[DFT-PBE] orthorhombic Se5 Ta2 (space group Cmmm, no. 65): formation energy = -0.4 eV/atom
[PET-OMat-S (machine-learned potential)] tetragonal C4 In4 Th1 (space group I4/m, no. 87): formation energy = 0.7 eV/atom
[rSCAN] monoclinic Ge1 Si3 Zr2 (space group C2/m, no. 12) (remark: doubtful: it includes the strain energy of another functional's geometry): formation energy = -0.7 eV/atom
[DFT (LDA)] wurtzite zinc(II) sulfide, started as wurtzite: formation energy = -0.9 eV/atom; vs experimental value: ZnS (phase not stated): formation enthalpy -1.051 eV/atom (298 K)
[DFT-r2SCAN] Cl18 Hg3 Pb2 Si1, isolated sheet: formation energy = -0.8 eV/atom
[DFT-PBE] LaLuF6 (space group P2/m) (remark: doubtful: it includes the strain energy of another functional's geometry): formation energy = -4.0 eV/atom
[PBE+U] hexagonal Cr1 In1 O5 Zn2 (space group P6₃/mmc, no. 194): formation energy = -1.9 eV/atom
[SevenNet-0 (machine-learned potential)] tetragonal As2 Bi3 Ga1 In4 (space group I4̄m2, no. 119): formation energy = -0.1 eV/atom
[LAK] orthorhombic Nb1 Si4 V1 Zr2 (space group Pmm2, no. 25) (remark: doubtful: it includes the strain energy of another functional's geometry): formation energy = -0.3 eV/atom
[DFT (LDA)] YCuAl (space group P-62m) (remark: doubtful: it includes the strain energy of another functional's geometry): formation energy = -0.5 eV/atom
[PBE+D3(BJ)] CaMgCl4 (space group C2/m), C2/m order with 50% unlike pairs: formation energy = -2.3 eV/atom
[DFT-PBEsol] tetragonal Al1 Co6 In1 N2 (space group P4/mmm, no. 123): formation energy = -0.3 eV/atom
[DFT-PBEsol] monoclinic Li1 Na2 S6 Sc3 (space group P2/m, no. 10) (remark: doubtful: it includes the strain energy of another functional's geometry): formation energy = -1.6 eV/atom
[RPBE] zinc blende aluminium phosphide: formation energy = -0.6 eV/atom; vs experimental value: formation enthalpy -160 kJ/mol
[DFT-r2SCAN] rhombohedral Al1 Ga1 Se3 (space group R3̄, no. 148): formation energy = -0.7 eV/atom
[TPSS] tetragonal Ba2 Nb1 O6 Sn1 (space group I4/m, no. 87) (remark: doubtful: it includes the strain energy of another functional's geometry): formation energy = -2.5 eV/atom